1. ScW2Al4 (I4/mmm): DFT-r2SCAN 11 component of the elastic stiffness tensor in Voigt notation 274 GPa, 12 component of the elastic stiffness tensor in Voigt notation 111 GPa, 13 component of the elastic stiffness tensor in Voigt notation 65.4 GPa, 33 component of the elastic stiffness tensor in Voigt notation 382 GPa, 44 component of the elastic stiffness tensor in Voigt notation 80.0 GPa, 66 component of the elastic stiffness tensor in Voigt notation 133 GPa
2. La6Ru2Rh (C2/m, #12): DFT-r2SCAN total magnetic moment per atom 0.05 μ_B/atom
3. C12H32N2O20P4Sn6 (P-1): r2SCAN+rVV10 shifted to the HSE06 gap RI at 589 nm (vibration direction 46° from b) 1.79, n(589 nm) at 37° from c 1.80, index of refraction at 17° to the a-axis for a wavelength of 589 nm 1.82
4. NdAlH6 (R-3m, #166): DFT-r2SCAN me* 0.32 m0
5. Rb4K2BiSb (P-6m2, #187): r2SCAN+rVV10 electron density-of-states effective mass 0.14 m0, effective density of states in the conduction band at 300 K 1.3e+18 per cm³, energy distance from the lowest conduction band to the next 2.02 eV, hole effective mass 3.3 m0, hole density-of-states effective mass 8.1 m0, VB effective density of states at 300 K 5.7e+20 per cm³
6. MgAl2B28 (Cm): DFT-r2SCAN E_hull 22 meV atom⁻¹, cohesive energy of the solid 5.97 eV per atom, crystallographic density Dx 2.61 g/cc; vs experimental value: Mg0.5AlB14 (alloy, MgAlB14 type, orthorhombic, Imma): density 2.6 g/cm³
7. Y4Ni11In20 (C2/m, #12): DFT-r2SCAN absorption cross section per unit volume of a small sphere in water from 400 to 700 nm 13 μm²/μm³, absorption cross section per unit volume of a small sphere in water from 700 to 1350 nm 5.5 μm²/μm³
8. monoclinic Ba2BiSbO6: DFT-r2SCAN energy separation ΔE to the next valence band 1.10 eV